Formula	Symmetry	Case	Method	Result
B11 TiCu	-	(101) surface plane, outermost layer Ti, subsurface Ti and, on the other side, outermost layer Cu, subsurface Cu	r²SCAN	mean specific surface energy 2.30 J m-2; mean tensile surface stress τ (in-plane average) 2.0 N/m
Al1 Au2 Zr1	Fm-3m	(111) surface plane, outermost layer Al, subsurface Au and, on the other side, outermost layer Au, subsurface Zr	r²SCAN	mean specific surface energy 1.25 J m-2; mean tensile surface stress τ (in-plane average) 2.7 N/m
Pd2 Te3	P-3m1	(10-11) surface plane, outermost layer Te, subsurface Pd and Te	r2SCAN+rVV10	mean specific surface energy 0.69 J m-2; mean tensile surface stress τ (in-plane average) 1.5 N/m
Bi10 Mo3 O24	C2	(100) surface plane, outermost layer O, subsurface Bi and O and, on the other side, outermost layer BiO, subsurface O	r²SCAN	mean specific surface energy 0.46 J m-2; E_CBM − ESS (lowest unoccupied surface state) 0.23 eV; mean tensile surface stress τ (in-plane average) -0.4 N/m
η-carbide Mo4Co2C	-	(111) surface plane, outermost layer 3 Co, subsurface 3 Mo and, on the other side, outermost layer 3 Mo, subsurface MoC3	r²SCAN	mean specific surface energy 2.61 J m-2; mean tensile surface stress τ (in-plane average) 3.7 N/m
Be1 S4 Zn3	I-42m	(110) surface plane, outermost layer S, subsurface 2 Zn and, on the other side, outermost layer ZnBeS2, subsurface S	r²SCAN	mean specific surface energy 0.58 J m-2; mean tensile surface stress τ (in-plane average) 0.3 N/m
VCr2AlB4	Pmmm	(010) surface, ending in VCr2 over AlB4 and, on the other side, ending in AlB4 over VCr2	r²SCAN	mean specific surface energy 3.34 J m-2; mean tensile surface stress τ (in-plane average) 0.9 N/m
As1 In2 Sb1	P-4m2	(100) surface plane, outermost layer InSb, subsurface InAs and, on the other side, outermost layer InAs, subsurface InSb	r2SCAN+rVV10	mean specific surface energy 0.59 J m-2; mean tensile surface stress τ (in-plane average) 0.4 N/m
Sb1 Te2 Y3	Immm	(011) surface plane, outermost layer Y, subsurface Sb and, on the other side, outermost layer Te, subsurface Y and Te	r2SCAN+rVV10	mean specific surface energy 0.95 J m-2; mean tensile surface stress τ (in-plane average) 1.0 N/m
B1 Rh3 Sc1	Pm-3m	(100) surface plane, outermost layer ScRh, subsurface Rh2B and, on the other side, outermost layer Rh2B, subsurface ScRh	r²SCAN	mean specific surface energy 2.23 J m-2; mean tensile surface stress τ (in-plane average) 1.6 N/m
Y1 Zn5	P6/mmm	(0001) surface plane, outermost layer YZn2, subsurface 3 Zn and, on the other side, outermost layer 3 Zn, subsurface YZn2	r²SCAN	mean specific surface energy 1.33 J m-2; mean tensile surface stress τ (in-plane average) 2.8 N/m
Cu2CdGeSeS3	Cm	(11-2) surface, ending in Cu over S and, on the other side, ending in Se over Ge	r²SCAN	mean specific surface energy 0.51 J m-2; mean tensile surface stress τ (in-plane average) 0.2 N/m
Au1 Ca2 Ga7	P4mm	(001) surface plane, outermost layer Ga, subsurface 2 Ga, Ga, Ca and Au and, on the other side, outermost layer Ca, subsurface Ga	r²SCAN	mean specific surface energy 1.05 J m-2; mean tensile surface stress τ (in-plane average) 0.4 N/m
CsCl-type HfPd	-	(111) surface plane, outermost layer Pd, subsurface Hf and, on the other side, outermost layer Hf, subsurface Pd	r²SCAN	mean specific surface energy 1.76 J m-2; mean tensile surface stress τ (in-plane average) 2.4 N/m
Hg2 Se4 Sn1	I-4	(110) surface plane, outermost layer half a plane of Se, subsurface Hg and, on the other side, outermost layer half a plane of Se, subsurface Se and HgSn	r2SCAN+rVV10	mean specific surface energy 0.46 J m-2; filled surface-state position with respect to the VB maximum 0.22 eV; mean tensile surface stress τ (in-plane average) 0.2 N/m
ZrAl3-type MnPd3	-	(001) surface plane, outermost layer MnPd, subsurface 2 Pd and, on the other side, outermost layer 2 Pd, subsurface MnPd	r²SCAN	mean specific surface energy 1.72 J m-2; mean tensile surface stress τ (in-plane average) 1.9 N/m
As1 In1 Pd5	P4/mmm	(100) surface plane, outermost layer Pd3As, subsurface Pd2In and, on the other side, outermost layer Pd2In, subsurface Pd3As	r²SCAN	mean specific surface energy 1.38 J m-2; mean tensile surface stress τ (in-plane average) 1.2 N/m
As2 Ni5 O12	C2/m	(001) surface plane, outermost layer 3 O, subsurface 3 Ni and, on the other side, outermost layer 3 O, subsurface As	r²SCAN	mean specific surface energy 1.07 J m-2; mean tensile surface stress τ (in-plane average) 2.3 N/m
strontium zirconate (SrZrO3)	Cmcm	(110) surface plane, outermost layer 2 O, subsurface O	r²SCAN	mean specific surface energy 1.30 J m-2; filled surface-state position with respect to the VB maximum 0.34 eV; mean tensile surface stress τ (in-plane average) 1.3 N/m
Li7NbO6	R3	(11-26) surface, ending in O over LiO and, on the other side, ending in 2 O over Li4NbO	r²SCAN	mean specific surface energy 0.91 J m-2; filled surface-state position with respect to the VB maximum 0.26 eV; mean tensile surface stress τ (in-plane average) 0.4 N/m
Hf2 Sn1 Y1	Cmcm	(110) surface plane, outermost layer Hf, subsurface Hf and Y and, on the other side, outermost layer Y, subsurface Sn	r²SCAN	mean specific surface energy 1.78 J m-2; mean tensile surface stress τ (in-plane average) 1.1 N/m
CoPt2	I4/mmm	(101) surface, ending in Pt over Pt and, on the other side, ending in Co over Pt	r²SCAN	mean specific surface energy 2.08 J m-2; mean tensile surface stress τ (in-plane average) 1.5 N/m
Ca2 Mn1 Nb1 O6	P21/c	(001) surface plane, outermost layer Ca2O2, subsurface 2 O and, on the other side, outermost layer 2 O, subsurface MnNb	r²SCAN	mean specific surface energy 1.22 J m-2; mean tensile surface stress τ (in-plane average) 2.4 N/m
Al2 Mg1 Rh3	P4/mmm	(100) surface plane, outermost layer MgAl2, subsurface 3 Rh and, on the other side, outermost layer 3 Rh, subsurface MgAl2	r²SCAN	mean specific surface energy 2.67 J m-2; mean tensile surface stress τ (in-plane average) 0.5 N/m
Al1 O1 Ti3	Cmcm	(010) surface plane, outermost layer Ti, subsurface 2 O and, on the other side, outermost layer 2 Ti, subsurface 2 Al	r²SCAN	mean specific surface energy 2.49 J m-2; mean tensile surface stress τ (in-plane average) 2.0 N/m
Bi2 Ca3 O7	Cmc21	(201) surface plane, outermost layer Bi, subsurface Bi and 2 O and, on the other side, outermost layer Ca, subsurface 2 O	r²SCAN	mean specific surface energy 0.82 J m-2; mean tensile surface stress τ (in-plane average) 1.0 N/m
In3 U1	Pm-3m	(100) surface plane, outermost layer 2 In, subsurface UIn and, on the other side, outermost layer UIn, subsurface 2 In	r²SCAN	mean specific surface energy 1.03 J m-2; mean tensile surface stress τ (in-plane average) 1.2 N/m
palladium diphosphide (PdP2)	C2/c	(110) surface plane, outermost layer Pd, subsurface P and, on the other side, outermost layer P, subsurface P and Pd	r²SCAN	mean specific surface energy 1.40 J m-2; E_CBM − ESS (lowest unoccupied surface state) 0.35 eV; mean tensile surface stress τ (in-plane average) 2.1 N/m
Au1 Lu1 Ni4	F-43m	(110) surface plane, outermost layer 2 Ni, subsurface LuNi2Au and, on the other side, outermost layer LuNi2Au, subsurface 2 Ni	r²SCAN	mean specific surface energy 1.99 J m-2; mean tensile surface stress τ (in-plane average) 1.7 N/m
Ge1 La2 Pt3	Pmm2	(111) surface plane, outermost layer half a plane of Pt, subsurface PtGe and, on the other side, outermost layer half a plane of Pt, subsurface Pt and 2 La	r²SCAN	mean specific surface energy 1.02 J m-2; mean tensile surface stress τ (in-plane average) 0.8 N/m
As1 S5 Sc7	Cmcm	(010) surface plane, outermost layer half a plane of Sc, subsurface 2 Sc and 2 S and, on the other side, outermost layer half a plane of Sc, subsurface 2 Sc and As	r²SCAN	mean specific surface energy 1.34 J m-2; mean tensile surface stress τ (in-plane average) 0.1 N/m
Ba1 Zn5	Cmcm	(110) surface plane, outermost layer half a plane of Zn, subsurface Zn and, on the other side, outermost layer half a plane of Zn, subsurface Ba	r²SCAN	mean specific surface energy 0.79 J m-2; mean tensile surface stress τ (in-plane average) 0.6 N/m